[PBE] GeLi6Rh2Zn in Amm2, No. 38: formation energy from the elements = -0.3 eV per atom
[HSE06] K2Na4O6 in P-6m2, No. 187: formation energy from the elements = -1.0 eV per atom
[r2SCAN+U+rVV10] Rb4Cr3Cl10 in P-1: formation energy from the elements = -1.8 eV per atom
[r2SCAN] Au7Nb5 in P3m1, No. 156: formation energy from the elements = -0.1 eV per atom
[r2SCAN+rVV10] F8PaSc in Pm-3m, No. 221: formation energy from the elements = -4.1 eV per atom
[r2SCAN] K5Cu4Sn4Sb6 in R-3m, no spin: formation energy from the elements = -0.3 eV per atom
[r2SCAN+D4] Cl4O3S2 in P-1, No. 2: formation energy from the elements = -0.7 eV per atom
[HSE06] AuBa4Bi3K2 in I4/mmm, No. 139: formation energy from the elements = -0.9 eV per atom
[PBE] BI3Li4O2 in Cm, No. 8: formation energy from the elements = -1.6 eV per atom
[r2SCAN] NaTl2IrF6 in Fm-3m: formation energy from the elements = -2.1 eV per atom
[r2SCAN+U] BiMnO3 in C2/c: formation energy from the elements = -1.7 eV per atom
[r2SCAN+rVV10] BrCoSe in Pmmn, No. 59: formation energy from the elements = -0.4 eV per atom
[r2SCAN+rVV10] Tl2SiS3 in P-1: formation energy from the elements = -0.7 eV per atom
[r2SCAN] Cu5NaS6 in R-3m, No. 166: formation energy from the elements = -0.4 eV per atom
[r2SCAN] Be11C4N2 in Amm2, No. 38: formation energy from the elements = -0.5 eV per atom
[r2SCAN] PmPtBi in F-43m: formation energy from the elements = -1.2 eV per atom
[r2SCAN] Cs2FeH5 in C2/m, No. 12: formation energy from the elements = -0.1 eV per atom
[r2SCAN] C2InKN4 in C2/m, No. 12: formation energy from the elements = -0.3 eV per atom
[r2SCAN] CsF3Hg2 in P4/mmm, No. 123: formation energy from the elements = -1.7 eV per atom
[r2SCAN] BeGaMn2 in Fm-3m, No. 225: formation energy from the elements = -0.1 eV per atom
[r2SCAN] PtSSi in Pbca, No. 61: formation energy from the elements = -0.8 eV per atom
[PBE] YScGe in P4/nmm: formation energy from the elements = -0.7 eV per atom
[r2SCAN+rVV10] ClPd3Se5 in P-1, No. 2: formation energy from the elements = -0.4 eV per atom
[optB86b-vdW] AgAu3Pb2S4 in P-1, No. 2: formation energy from the elements = -0.2 eV per atom